At the HSE06 level, KAuSe [P4/nmm] (remark: doubtful: it includes the strain energy of another functional's geometry) shows a ΔHf of -0.55 eV per atom.
According to LDA, a sheet of HfZrTi2Se8 (+1% uniaxial strain in its plane, at right angles to a shortest lattice vector, other dimensions held) (remark: doubtful) has a WF of 5.63 eV.
According to PBEsol, Ni3Mn3Y5Mg [#44] has a DOS near EF (about ±0.4 eV) of 1.211 states/eV per atom, a spin polarization around the Fermi energy of -49.70 % and a largest single-site spin moment (m_max) of 3.490 μB.
According to PBEsol, MgCdTe2 [Cm] (Cm order with 54% unlike pairs) has a ΔHf of -0.60 eV per atom.